Simulation summary

## bare CoSi2(111), ending in a Si-Co-Si trilayer, surface Si atom (bonded to 3 Co and 2 Si, and to N of the adsorbate; 0.1 Å above the adsorbate-free surface's top heavy atom) beside intact adsorbed Al(NMe2)3, coverage 0.91 per nm²
r2SCAN+rVV10 results
shortest bond length Si-Co: 2.29 Å
longest bond length Si-Co: 2.31 Å
shortest bond length Si-Si: 2.58 Å
longest bond length Si-Si: 2.62 Å
bond length Si-N (to the adsorbate): 1.91 Å